r2SCAN meta-GGA predicts that orthorhombic NiSi [#62] (MnP-type structure, axes b < a < c, in compression along [100], other stresses relaxed) (remark: not well converged with the k-mesh, so an early peak may not be real) has a compressive true stress σ_true at 12% compressive strain of 31.9 GPa, a compressive true stress σ_true at 12.5% compressive strain of 32.5 GPa, a compressive true stress σ_true at 12.8% compressive strain of 32.1 GPa, a compressive true stress σ_true at 13% compressive strain of 29.6 GPa and a compressive true stress σ_true at 14% compressive strain of 34.1 GPa.
GGA-PBEsol predicts that cubic Al [#225] (in compression along [111], other stresses relaxed) has a compressive true stress σ_true at 0.8% compressive strain of 0.80 GPa, a compressive true stress σ_true at 2% compressive strain of 2.04 GPa, a compressive true stress σ_true at 4% compressive strain of 4.25 GPa, a compressive true stress σ_true at 6% compressive strain of 6.69 GPa, a compressive true stress σ_true at 8% compressive strain of 9.41 GPa and a compressive true stress σ_true at 10% compressive strain of 11.8 GPa.
r2SCAN meta-GGA gives tetragonal MoSi₂ [#139] (C11b structure, in compression along [110], other stresses relaxed) a compressive true stress σ_true at 12% compressive strain of 71.2 GPa and a compressive true stress σ_true at 14% compressive strain of 83.3 GPa.
r2SCAN meta-GGA predicts that cubic C [#227] (in compression along [111], other stresses relaxed) has a compressive true stress σ_true at 0.8% compressive strain of 10.2 GPa, a compressive true stress σ_true at 2% compressive strain of 26.3 GPa, a compressive true stress σ_true at 4% compressive strain of 55.7 GPa, a compressive true stress σ_true at 6% compressive strain of 88.2 GPa, a compressive true stress σ_true at 8% compressive strain of 123.8 GPa and a compressive true stress σ_true at 10% compressive strain of 162.5 GPa.